- initially bare Cu(100), after adsorbing 15.8 O per nm², 1.01 nm² cell: r2SCAN+rVV10 (remark: a rebuilt layer, which a real surface needn't reach; r2SCAN+rVV10's magnetism here may be an artefact) average Bader charge on added O atoms coordinated to 3 Cu -1.07 e, mean O-Cu bond length for added oxygen bonded to 3 Cu 1.817 angstrom
- single-layer MoS₂ after substitution of 2 O for each of 2.9 S atoms per nm², 1.40 nm² surface cell: r2SCAN+rVV10 (remark: a rebuilt layer, which a real surface needn't reach; this coverage is unstable against its neighbours, or a lower structure was missed) average Bader charge on added O atoms coordinated to 3 Mo -1.04 e, mean O-Mo bond length for added oxygen bonded to 3 Mo 2.080 angstrom
- initially bare α-Al2O3(0001), after replacing 2.9 O per nm² by 2 Cl each, 1.37 nm² cell: r2SCAN+rVV10 average Bader charge on added Cl atoms coordinated to 1 Al -0.83 e, mean Cl-Al bond length for added chlorine bonded to 1 Al 2.101 angstrom
- initially bare MgO(100), after adsorbing 2.8 HF per nm², 1.41 nm² cell: r2SCAN+rVV10 (remark: a rebuilt layer, which a real surface needn't reach) average Bader charge on added F atoms coordinated to 2 Mg -0.91 e, mean F-Mg bond length for added fluorine bonded to 2 Mg 1.916 angstrom